SevenNet-l3i5 (machine-learned potential) run on cesium silver yttrium chloride (CsAg₂YCl₆) [R3̄] (remark: without LO-TO splitting) finished: highest zone-center phonon = 242 cm-1
rVV10+SOC run on barium lead telluride (BaPb₂Te₃) [P3̄m1] finished: calculated band gap = 0.46 eV